Computed values

When ScSbSe2Te [R3m] is calculated with r²SCAN+rVV10, the m_e* is 0.61 m_e.